Q: What does HSE06+D3 give for C10H10F6ClN2P in C2/m (+4.5% shear strain between [100] and [010]) (remark: doubtful: the differences between the cells may be largely numerical noise or rounding)?
A: The calculated band-gap energy is 5.45 eV.

Q: What does HISS give for C₃H₆N₈ in P1̄, triclinic (under biaxial strain of +1% in the (001) plane)?
A: The calculated band-gap energy is 5.90 eV.

Task: estimate the r2SCAN result for AgInSe₂ (silver indium diselenide) in P4₂/m, tetragonal (+1% uniaxial deformation along [100], cell otherwise fixed).
Answer: calculated band-gap energy 2.41 eV
Experimentally, unstrained AgInSe2 (I-42d) has a band gap of 1.18 eV.

Task: estimate the HSEsol result for Zn₃Ga₂Se₆ in R3, rhombohedral (under biaxial strain of +2% in the (101̄0) plane).
Answer: calculated band-gap energy 2.02 eV